formula	space group	system	theory	remark	result	experiment
GaP	Cmc21	-	r2SCAN	-	lattice constant a 3.841 Å; lattice constant b 6.651 Å; lattice constant c 6.333 Å; density 4.134 g/cm³; mean distance to the nearest neighbour 2.357 Å; mean distance from P to its 4 nearest neighbours 2.359 Å	GaP (zinc-blende, F-43m): density = 4.129 g/cm³ (X-ray density from lattice constant)
Sr4SbTe2Cl	I4/mmm	biaxially strained by +2.4% in the (100) plane, cell otherwise fixed	TM	-	calculated smallest direct gap 1.188 eV	-
In2Pb3O5Se	P4/mmm	-	r2SCAN	-	hole mass (harmonic mean over directions) 0.486 m_e	-
ordered Cs0.5Rb1.5Te0.75Se0.25	Fmm2	-	HSE06	-	density 3.305 g/cm³; mean distance to the nearest neighbour 3.625 Å; lattice constant a 12.09 Å; lattice constant b 12.08 Å; lattice constant c 17.07 Å; mean distance from Te to its 8 nearest neighbours 3.731 Å	-
HfV2In4	I4/mmm	-	r2SCAN	-	energy of formation 0.06 eV per atom	-
YSc2InN	P4/mmm	+1.5% uniaxial strain along [110]	PET-OMAD-S (machine-learned potential)	-	lowest optical phonon at the zone centre (negative if imaginary) 111.0 cm⁻¹	-
AgMo	P2_1/m	-	PBEsol	-	volume 16.0 Å³ per atom	-
TlLi2AsS4	I-42m	-	PET-MAD-S 1.6 (machine-learned potential)	-	energy of formation -0.79 eV per atom	-
L11 AgPd	R-3m	-	revTPSS	-	density of states within about 0.2 eV of the Fermi level 0.479 states/eV per atom; mean Fermi velocity 6.558 10⁵ m/s; Drude plasma energy (mean over directions) 6.284 eV; Drude plasma energy (in the basal plane) 6.518 eV; Drude plasma energy (along c) 5.786 eV; resistivity times mean free path, ρλ (mean over directions) 9.189 10⁻¹⁶ Ω m²	-
rhombohedral As	-	-3% [11-20] uniaxial strain	r2SCAN+D3(BJ)	-	density of states within about 0.2 eV of the Fermi level 0.115 states/eV per atom; energy relative to the unstrained cell 5.442 meV/atom; uniaxial stress, positive in tension -2.456 GPa	-
Ga3Mg6Si2Ge	C2	-	LDA	-	volume 19.1 Å³ per atom	-
CdZnHgSe3	Cc	-2% [010] uniaxial strain	r2SCAN+D3(BJ)-ATM	-	energy relative to the unstrained cell 1.757 meV/atom; uniaxial stress, positive in tension -1.059 GPa	-
Al3Cu	P-3m1	-	HSE06	-	calculated band gap 0.00 eV	-
cubic perovskite SrSiO3	-	+3% [110] uniaxial strain	HSE06+BSE	-	refractive index at 589 nm with excitons 2.003	unstrained SrSiO3 (monoclinic): refractive index = 1.599 (at 589 nm, smaller of two listed indices)
SnAlV6	Amm2	-	PET-OMat-S (machine-learned potential)	-	volume 14.7 Å³ per atom	-
ordered Mg0.5Hg0.5Se0.5Te0.5	Cm	-	HSE06	-	volume 31.1 Å³ per atom	-
Si6GeCSn4	C2	+2.4% (001) biaxial strain	optB88-vdW	-	density of states within about 0.4 eV of the Fermi level 0.151 states/eV per atom	-
MgS2O6	R3	-	HSE06+D3(BJ)	-	lowest optical phonon at the zone centre (negative if imaginary) 122.0 cm⁻¹	-
Ni5Fe	P-62m	-	MEAM (force field)	-	shear modulus (Hill average) 82.10 GPa; Young's modulus (Hill average) 214.0 GPa; elastic constant C11 303.9 GPa; elastic constant C12 137.7 GPa; elastic constant C13 103.9 GPa; elastic constant C33 331.7 GPa	-
RbNaCdF6	P312	+3% shear strain between [11-20] and [0001]	CHGNet 0.3.0 (machine-learned potential)	-	energy relative to the unstrained cell 0.398 meV/atom; shear stress 0.226 GPa	-
ZrVCN	R3m	-	HSE06	-	lowest optical phonon at the zone centre (negative if imaginary) 160.0 cm⁻¹	-
MoGeO2	C2/m	-	PBEsol	doubtful: it relaxed to a cell whose proportions differ from the given one's by over 8%	elastic constant C13 46.25 GPa; elastic constant C33 408.8 GPa; elastic constant C44 48.29 GPa; Poisson's ratio (Hill average) 0.278; longitudinal speed of sound in a polycrystal 6.156 km/s; transverse speed of sound in a polycrystal 3.413 km/s	-
Ca2MgF6	P-31m	-3% [0001] uniaxial strain	r2SCAN	-	static permittivity 7.0	-
SnHfCu	P6_3mc	-	PBEsol	-	resistivity from phonons at 300 K (in the basal plane) 64.74 μΩ cm; resistivity from phonons at 300 K (along c) 16.33 μΩ cm; electron-phonon coupling constant λ 0.278; electrons' mean free path at 300 K 7.470 nm	-